Calculated properties

Ca3YZr2N6 in C2/m | r²SCAN | mean Bader effective charge QB of Ca 1.44 e | mean Bader effective charge QB of Y 1.98 e | mean Bader effective charge QB of Zr 2.30 e | mean Bader effective charge QB of N -1.82 e
monoclinic K2SSe2Tl2 in C2/m | r²SCAN+rVV10 | mean Bader effective charge QB of K 0.82 e | mean Bader effective charge QB of Tl 0.56 e | mean Bader effective charge QB of Se -0.92 e | mean Bader effective charge QB of S -0.92 e
cubic HfNbZn4 in F-43m | r²SCAN | mean Bader effective charge QB of Hf 1.29 e | mean Bader effective charge QB of Nb 0.50 e | mean Bader effective charge QB of Zn -0.45 e
monoclinic C3Ga3Nb2Zr4 in C2/c | r²SCAN | mean Bader effective charge QB of Zr 1.65 e | mean Bader effective charge QB of Nb 1.27 e | mean Bader effective charge QB of Ga -0.98 e | mean Bader effective charge QB of C -2.06 e
monoclinic GaRuY4 in C2/c | r²SCAN | mean Bader effective charge QB of Y 1.22 e | mean Bader effective charge QB of Ru -2.48 e | mean Bader effective charge QB of Ga -2.40 e
tetragonal As4Ba2Pd3Pt in P-4m2 | r²SCAN | mean Bader effective charge QB of Ba 1.30 e | mean Bader effective charge QB of Pd -0.32 e | mean Bader effective charge QB of Pt -0.59 e | mean Bader effective charge QB of As -0.27 e
orthorhombic O2Si in Cmc2_1 | r²SCAN | mean Bader effective charge QB of Si 3.37 e | mean Bader effective charge QB of O -1.68 e
orthorhombic AuCdEu in Pnma | r²SCAN | mean Bader effective charge QB of Eu 1.32 e | mean Bader effective charge QB of Au -1.27 e | mean Bader effective charge QB of Cd -0.06 e
FrLiLa2O4 in Cmcm | r²SCAN | mean Bader effective charge QB of Fr 0.79 e | mean Bader effective charge QB of Li 0.88 e | mean Bader effective charge QB of La 2.05 e | mean Bader effective charge QB of O -1.44 e
monoclinic BeLiN in P2_1/c | r²SCAN | mean Bader effective charge QB of Li 0.87 e | mean Bader effective charge QB of Be 1.70 e | mean Bader effective charge QB of N -2.57 e
monoclinic CrSe3V in P2_1/m | r²SCAN | mean Bader effective charge QB of Cr 1.25 e | mean Bader effective charge QB of V 1.35 e | mean Bader effective charge QB of Se -0.87 e
hexagonal Mo2Se2Te4W in P-6m2 | r²SCAN+rVV10 | mean Bader effective charge QB of W 1.21 e | mean Bader effective charge QB of Mo 0.65 e | mean Bader effective charge QB of Te -0.32 e | mean Bader effective charge QB of Se -0.62 e